Computed values

[rev-vdW-DF2] Al2CoTi (Cmmm): average volume per atom = 13.7 A^3/atom
[PBE0] Sb2O2Se (I4/mmm): computed smallest direct gap = 2.201 eV
[MACE-MPA-0 (machine-learned potential)] Pt10SnGe (P-1) (remark: without LO-TO splitting): maximum zone-center phonon frequency (no LO-TO splitting) = 186 1/cm
[LDA] Hf2CN (I4_1/amd): E_f = -1.69 eV per atom
[r2SCAN] ZnAgSrGe2 (I-4m2): lowest ω_opt(Γ) (< 0 if imaginary) = 49.50 1/cm
[HSE06] YInGaAlN4 (Pm): computed smallest direct gap = 2.590 eV
[AK13] ZnPbSeTe (Cc), on the lattice of CdZnSeTe: computed E_g = 1.13 eV
[HSE06] MgRhAgGa (F-43m): average volume per atom = 15.3 A^3/atom
[HSE06] PdPtFe2 (P4/mmm): net magnetic moment μ = 1.86 μB/atom
[LDA] MgSr2Ba (P4/mmm) (remark: doubtful: it includes the strain energy of another functional's geometry): E_f = 0.02 eV per atom
[PBEsol] Al3InSc2N6 (P-3m1): E_f = -1.28 eV per atom
[PET-OMat-S (machine-learned potential)] chalcopyrite CdSiSb2: Hill-averaged shear modulus G_H = 19.32 GPa, polycrystalline Young's modulus (Hill) = 50.28 GPa, C11 = 60.89 GPa, C12 = 32.94 GPa, C13 = 34.15 GPa, C33 = 56.08 GPa